[DFT-r2SCAN] Ag3 Au1 Ca1 (I4mm): NN Ag–Au separation = 2.69 Å, Ag–Ag nearest-neighbor distance = 2.79 Å, NN Ca–Au separation = 3.08 Å
[DFT-r2SCAN] Ti3Fe4Si4 (Immm): NN Fe–Si separation = 2.29 Å, NN Ti–Si separation = 2.63 Å
[DFT-r2SCAN] Mo6 S8 Zr1 (R-3): NN Mo–S separation = 2.41 Å, NN Zr–S separation = 2.56 Å
[DFT-r2SCAN] Ba2 Cr2 Cs1 H11 (I4/mmm): NN Cr–H separation = 1.73 Å, NN Ba–H separation = 2.72 Å, NN Cs–H separation = 3.10 Å
[DFT-r2SCAN] YIrAl (Pnma): NN Ir–Al separation = 2.58 Å, NN Y–Ir separation = 2.88 Å
[DFT-r2SCAN] B5 Cu1 Lu1 O10 (Ibam): NN B–O separation = 1.34 Å, NN Cu–O separation = 1.97 Å, NN Lu–O separation = 2.22 Å
[r2SCAN+rVV10] Cs2Ag2ZrSe2S2 (C2): NN Zr–S separation = 2.42 Å, NN Zr–Se separation = 2.55 Å, NN Ag–S separation = 2.58 Å, NN Cs–S separation = 3.57 Å
[r2SCAN+U] Tl3WF6 (C2/m): NN W–F separation = 2.07 Å, NN Tl–F separation = 2.70 Å
[DFT-r2SCAN] Al3 Au1 Ti2 (P63/mmc): Al–Al nearest-neighbor distance = 2.52 Å, NN Au–Al separation = 2.57 Å, Ti–Ti nearest-neighbor distance = 2.89 Å
[DFT-r2SCAN] Ir1 Zn3 (I4/mmm): NN Ir–Zn separation = 2.60 Å, Zn–Zn nearest-neighbor distance = 2.60 Å
[DFT-r2SCAN] K1 O6 Sc1 Se2 (P63mc): NN Se–O separation = 1.70 Å, NN Sc–O separation = 2.08 Å, NN K–O separation = 2.97 Å
[DFT-r2SCAN] Al1 Fe2 Ir1 (F-43m): NN Fe–Al separation = 2.55 Å, Fe–Fe nearest-neighbor distance = 2.55 Å, NN Fe–Ir separation = 2.55 Å
[DFT-r2SCAN] In1 Sr2 Zn3 (Fmmm): Zn–Zn nearest-neighbor distance = 2.60 Å, NN Zn–In separation = 2.72 Å, NN Sr–Zn separation = 3.33 Å, NN Sr–In separation = 3.44 Å
[r2SCAN+rVV10] Ca1 Se8 Y6 (Fm-3m): NN Y–Se separation = 2.86 Å, NN Ca–Se separation = 2.91 Å
[DFT-r2SCAN] Au2BiP2 (C2/m): P–P nearest-neighbor distance = 2.21 Å, NN Au–P separation = 2.36 Å, NN Bi–P separation = 2.72 Å
[DFT-r2SCAN] Au1 I4 O12 Rb1 (C2): NN I–O separation = 1.79 Å, NN Au–O separation = 1.98 Å, NN Rb–O separation = 2.87 Å
[DFT-r2SCAN] Ca2 Cu1 Ge4 Rh3 (P-4m2): NN Rh–Ge separation = 2.45 Å, NN Cu–Ge separation = 2.46 Å, NN Ca–Rh separation = 3.22 Å
[DFT-r2SCAN] Ru1 S1 Sb1 (P21/c): NN Ru–S separation = 2.32 Å, NN Sb–S separation = 2.59 Å
[DFT-r2SCAN] Al2 Ba3 O8 Sc1 (C2/m): NN Al–O separation = 1.76 Å, NN Sc–O separation = 2.10 Å, NN Ba–O separation = 2.56 Å
[DFT-r2SCAN] B2 Mo1 W1 (I-4m2): B–B nearest-neighbor distance = 1.88 Å, NN Mo–B separation = 2.31 Å, NN W–B separation = 2.32 Å
[DFT-r2SCAN] Am2 F8 K1 (C2/m): NN Am–F separation = 2.26 Å, NN K–F separation = 2.78 Å
[r2SCAN+rVV10] Li2PbPdCl8 (P-1): NN Pd–Cl separation = 2.32 Å, NN Li–Cl separation = 2.35 Å, NN Pb–Cl separation = 2.85 Å
[DFT-r2SCAN] Co2 Mo1 Nb3 (Fmm2): Co–Co nearest-neighbor distance = 2.47 Å, NN Nb–Co separation = 2.57 Å, NN Mo–Co separation = 2.59 Å
[r2SCAN+rVV10] C10H10N4O3 (C2): C–C nearest-neighbor distance = 1.38 Å
[DFT-r2SCAN] Ba2 F8 Np1 Tl1 (I-4m2): NN Np–F separation = 2.44 Å, NN Ba–F separation = 2.68 Å, NN Tl–F separation = 2.80 Å
[DFT-r2SCAN] Mo2 Nb3 Ta4 (P-1): NN Ta–Mo separation = 2.74 Å, NN Nb–Mo separation = 2.77 Å, NN Ta–Nb separation = 2.77 Å
[DFT-r2SCAN] K1 O12 Pu3 Rb2 (R-3m): NN Pu–O separation = 1.79 Å, NN Rb–O separation = 2.90 Å, NN K–O separation = 2.92 Å
[DFT-r2SCAN] Ca2 O17 P6 (P21): NN P–O separation = 1.46 Å, NN Ca–O separation = 2.25 Å
[DFT-r2SCAN] Au1 Pd1 Rh1 Sn1 (Pmmm): NN Pd–Au separation = 2.78 Å, NN Rh–Sn separation = 2.78 Å
[DFT-r2SCAN] NaLa(NH2)4 (Cc): NN N–H separation = 1.02 Å, NN La–N separation = 2.46 Å, NN Na–N separation = 2.51 Å
[r2SCAN+rVV10] Br2 Cs2 F2 Pd1 (Pmm2): NN Pd–F separation = 2.03 Å, NN Pd–Br separation = 2.40 Å, NN Cs–F separation = 3.01 Å
[DFT-r2SCAN] InHfF6 (Fm-3m): NN Hf–F separation = 2.00 Å, NN In–F separation = 2.30 Å